Calculated properties

Al3PtZr3Si2 in #189 | DFT-r2SCAN | sizes of spin moments (with spin-orbit coupling, Zr) 0.15 μB | net spin moment (with spin-orbit coupling) 0.86 μB per formula unit
AlFeTlF6 in #5 | r2SCAN+U | sizes of spin moments (with spin-orbit coupling, Fe) 3.50 μB | net spin moment (with spin-orbit coupling) 4.00 μB per formula unit
Cm2SBr4 in C2/c | r2SCAN+rVV10 | sizes of spin moments (with spin-orbit coupling, Cm) 6.56 μB
Nb3TiTe6 in #182 | r2SCAN+rVV10 | sizes of spin moments (with spin-orbit coupling, Ti) 0.96 μB | net spin moment (with spin-orbit coupling) 1.07 μB per formula unit
Co2Hf2Mg in #127 | DFT-r2SCAN | sizes of spin moments (with spin-orbit coupling, Co) 0.91 μB
UNiTlS3 in #63 | DFT-r2SCAN | sizes of spin moments (with spin-orbit coupling, Ni) 0.65 μB | sizes of spin moments (with spin-orbit coupling, U) 1.56 μB | net spin moment (with spin-orbit coupling) 0.91 μB per formula unit
VFrTe2 in #15 | r2SCAN+rVV10 | sizes of spin moments (with spin-orbit coupling, V) 1.98 μB | net spin moment (with spin-orbit coupling) 2.01 μB per formula unit
La2NiAuN in P4/mmm | DFT-r2SCAN | sizes of spin moments (with spin-orbit coupling, Ni) 0.42 μB | net spin moment (with spin-orbit coupling) 0.71 μB per formula unit
TaPtNiO6 in #102 | r2SCAN+U | sizes of spin moments (with spin-orbit coupling, Ni) 1.72 μB | sizes of spin moments (with spin-orbit coupling, Pt) 0.21 μB | sizes of spin moments (with spin-orbit coupling, O) 0.11 μB | net spin moment (with spin-orbit coupling) 2.71 μB per formula unit
SnMn2Na2S6 in #12 | DFT-r2SCAN | sizes of spin moments (with spin-orbit coupling, Mn) 3.65 μB
IrRuMn2 in #123 | DFT-r2SCAN | sizes of spin moments (with spin-orbit coupling, Mn) 3.38 μB
Ir2CoV in #123 | DFT-r2SCAN | sizes of spin moments (with spin-orbit coupling, Co) 1.38 μB
Ag2Pt5Ni in #139 | DFT-r2SCAN | sizes of spin moments (with spin-orbit coupling, Ni) 1.02 μB | sizes of spin moments (with spin-orbit coupling, Pt) 0.17 μB | net spin moment (with spin-orbit coupling) 1.76 μB per formula unit
MnPbK2Cl6 in #12 | r2SCAN+U+rVV10 | sizes of spin moments (with spin-orbit coupling, Mn) 4.48 μB
Pt9V2Sc in #123 | DFT-r2SCAN | sizes of spin moments (with spin-orbit coupling, V) 1.57 μB | net spin moment (with spin-orbit coupling) 2.40 μB per formula unit
CuNa4TeO6 in #15 | r2SCAN+U | sizes of spin moments (with spin-orbit coupling, Cu) 0.66 μB | net spin moment (with spin-orbit coupling) 1.00 μB per formula unit
WCr7 in R-3m | DFT-r2SCAN | sizes of spin moments (with spin-orbit coupling, W) 0.78 μB | sizes of spin moments (with spin-orbit coupling, Cr) 2.36 μB
CrSrAtO6 in #149 | DFT-r2SCAN | sizes of spin moments (with spin-orbit coupling, Cr) 1.78 μB
PuMn2Sr3O9 in #164 | r2SCAN+U | sizes of spin moments (with spin-orbit coupling, Mn) 2.69 μB | sizes of spin moments (with spin-orbit coupling, Pu) 3.12 μB
PuMgK2Se4 in #10 | r2SCAN+rVV10 | sizes of spin moments (with spin-orbit coupling, Pu) 3.94 μB
IrNiYSi2 in #119 | DFT-r2SCAN | sizes of spin moments (with spin-orbit coupling, Ni) 0.40 μB
InCmCl6 in C2 | r2SCAN+rVV10 | sizes of spin moments (with spin-orbit coupling, Cm) 6.51 μB | net spin moment (with spin-orbit coupling) 6.84 μB per formula unit
PuKRb2F6 in #14 | DFT-r2SCAN | sizes of spin moments (with spin-orbit coupling, Pu) 4.21 μB | net spin moment (with spin-orbit coupling) 4.86 μB per formula unit
TaCo2Ni in R-3m | DFT-r2SCAN | sizes of spin moments (with spin-orbit coupling, Ta) 0.19 μB | sizes of spin moments (with spin-orbit coupling, Co) 0.71 μB | net spin moment (with spin-orbit coupling) 0.97 μB per formula unit